Simulation summary

Within RPBE//r²SCAN+rVV10, the reaction O-HfI3* + H2O + H2O → O-HfI2(OH)* + HI + H2O (co-reactant's ligand exchange; following O-H* + HfI4 → O-HfI3* + HI; the grafted Hf is bonded to one O and one OH of the surface) on α-cristobalite SiO2(101) with 4.9 single silanols per nm² (1.63 nm² cell) (remark: r2SCAN+rVV10 missed its lab check on barriers; the saddle covers only part of the step; the saddle may be that of another motion) is found to have an activation energy from the adsorbed state of 0.72 eV, an E_TS relative to separated reactants of -0.01 eV and an overall energy barrier including desorption (largest rise from any state to a later one) of 0.72 eV. Within HSE06-D3(BJ)//r²SCAN+rVV10, the reaction SiCl2(g) + H* → SiHCl2* (insertion in a surface bond) at a surface Si atom at a step's edge on stepped H-covered Si(001)-(2×1) with SB steps of the nonrebonded type (surface cell area 4.73 nm²) (remark: not checked against measurements) is found to have an activation energy from the adsorbed state of 0.52 eV, an E_TS relative to separated reactants of -0.16 eV, a reverse activation energy of 1.75 eV and a max(E_j − E_i) over all states i and later states j of the reaction path of 0.52 eV.